First-principles data

RuPt2NiAl4 [I4/mmm], Co substituting for Ni, 1 in 4 by LDA (remark: doubtful: it includes the strain energy of another functional's geometry) → substitution energy E_sub 0.08 eV
CuO [P42/mmc], Br substituting for O, 1 in 16 by r²SCAN (remark: doubtful: a missing or small moment may come from starting with too little spin, or none) → substitution energy E_sub 2.79 eV
Hf₃SiN(1 1 0) surface [Cmcm], d_slab = 6.4 Å by optB88-vdW → workfunction 3.69 eV
LaCa₄(112̄0) surface [R3̄m], d_slab = 5.7 Å by vdW-DF-C09 → workfunction 1.60 eV